Calculated properties

crystal & symmetry & system & method & result \\
\hline
trigonal In2Ga2PSb3 & #156 & +1.6% [0001] uniaxial strain & vdW-DF2 & frequency of the lowest Γ-point optical mode (negative values denote imaginary frequencies) 27.94 cm⁻¹ \\
monoclinic Mo2WRu3Ni6 & #12 & -1.2% (001) biaxial strain & DFT-PBEsol & frequency of the lowest Γ-point optical mode (negative values denote imaginary frequencies) 89.57 cm⁻¹ \\
monoclinic AlGaAsSb & #9 & - & DFT-PBEsol & frequency of the lowest Γ-point optical mode (negative values denote imaginary frequencies) 65.16 cm⁻¹ \\
monoclinic CoAlSi & #11 & - & MACE-MPA-0 (machine-learned potential) & frequency of the lowest Γ-point optical mode (negative values denote imaginary frequencies) 163.8 cm⁻¹ \\
rhombohedral Y2TeS & #160 & - & PET-MAD-S 1.6 (machine-learned potential) & frequency of the lowest Γ-point optical mode (negative values denote imaginary frequencies) 121.5 cm⁻¹ \\
monoclinic Ge5Si3 & #8 & +2% (010) biaxial strain & Tersoff (force field) & frequency of the lowest Γ-point optical mode (negative values denote imaginary frequencies) 120.2 cm⁻¹ \\
rhombohedral Be5SSe4 & #160 & - & DFT-r2SCAN & frequency of the lowest Γ-point optical mode (negative values denote imaginary frequencies) 69.53 cm⁻¹; average ε∞ 5.449; directionally averaged long-wavelength refractive index 2.334; birefringence (ne − no) -0.003 \\
rhombohedral Cd2Zn2SeTe3 & #160 & - & PET-OMAD-S (machine-learned potential) & frequency of the lowest Γ-point optical mode (negative values denote imaginary frequencies) 27.50 cm⁻¹ \\
rhombohedral InAlSb2 & #160 & +1.6% [11-20] uniaxial strain & PET-OMAD-S (machine-learned potential) & frequency of the lowest Γ-point optical mode (negative values denote imaginary frequencies) 30.09 cm⁻¹ \\
fluorite-type AuAl2 & - & (111) in-plane biaxial strain of -1.5%, no out-of-plane cell relaxation & DFT-r2SCAN & frequency of the lowest Γ-point optical mode (negative values denote imaginary frequencies) 242.9 cm⁻¹ \\
orthorhombic InS & #58 & -4.5% (010) biaxial strain & DFT-r2SCAN & frequency of the lowest Γ-point optical mode (negative values denote imaginary frequencies) 43.43 cm⁻¹; average ε∞ 8.725; directionally averaged long-wavelength refractive index 2.954 \\
HgZn2SeTe2 & Imm2 & +1% uniaxial strain along [010] & DFT-HSE06 & frequency of the lowest Γ-point optical mode (negative values denote imaginary frequencies) 30.95 cm⁻¹ \\